Simulation summary

With GGA-PBEsol, we obtain for Li2SiSe3 [Imm2] a heat of formation of -0.84 eV per atom.
With RPA@r2SCAN, we obtain for MgSrC<sub>2</sub>O<sub>6</sub> [R-3, No. 148] a heat of formation of -2.35 eV per atom.
Calculations on K2SeSO8 [P1] with GGA-PBEsol yield a heat of formation of -1.28 eV per atom.
With PET-OMAD-S (machine-learned potential), we obtain for AuBC<sub>4</sub>N<sub>4</sub> [P-43m, No. 215] a heat of formation of 0.47 eV per atom.
With rSCAN, we obtain for VB [I4<sub>1</sub>/amd, No. 141] (remark: doubtful: it includes the strain energy of another functional's geometry) a heat of formation of -0.91 eV per atom. Measurements on VB (Cmcm) find a formation enthalpy of -138.49 kJ/mol (298 K).
Calculations on Cu<sub>5</sub>Ta [P-62m, No. 189] with PET-MAD-S 1.6 (machine-learned potential) yield a heat of formation of 0.10 eV per atom.
Calculations on ordered Ta<sub>0.75</sub>Nb<sub>0.25</sub>AsO [P1, No. 1] with GGA-PBEsol yield a heat of formation of -1.30 eV per atom.
With HSE, we obtain for ordered Cd<sub>0.75</sub>Hg<sub>0.25</sub>S<sub>0.75</sub>Te<sub>0.25</sub> [R3m, No. 160] a heat of formation of -0.59 eV per atom.
Calculations on In<sub>2</sub>MgS<sub>4</sub> [I-42m, No. 121] with r2SCAN+D3(BJ) (remark: doubtful: it includes the strain energy of another functional's geometry) yield a heat of formation of -1.07 eV per atom.
With r2SCAN-L, we obtain for Al<sub>2</sub>ZnPtSr [I4mm, No. 107] a heat of formation of -0.67 eV per atom.
With LDA, we obtain for ordered K<sub>0.5</sub>Rb<sub>0.5</sub>CaAs<sub>0.5</sub>Sb<sub>0.5</sub> [P4mm, No. 99] (remark: doubtful: it includes the strain energy of another functional's geometry) a heat of formation of -0.85 eV per atom.
Calculations on ordered Cd<sub>0.25</sub>Mg<sub>0.75</sub>Se<sub>0.75</sub>Te<sub>0.25</sub> [R3m, No. 160] with GGA-PBEsol yield a heat of formation of -0.95 eV per atom.
With HSE, we obtain for Al<sub>3</sub>AsSb<sub>2</sub> [P-3m1, No. 164] (remark: doubtful: it includes the strain energy of another functional's geometry) a heat of formation of -0.08 eV per atom.
With r2SCAN+D3(BJ), we obtain for InSbS<sub>2</sub> [P4/mmm, No. 123] a heat of formation of -0.30 eV per atom.
Calculations on Ga<sub>2</sub>PdCaGe [I4mm, No. 107] with r²SCAN yield a heat of formation of -0.64 eV per atom.
Calculations on ordered PbSn<sub>2</sub>Te<sub>0.5</sub>Se<sub>2.5</sub> [C2, No. 5] with MS-PBEl (remark: doubtful: it includes the strain energy of another functional's geometry) yield a heat of formation of -0.37 eV per atom.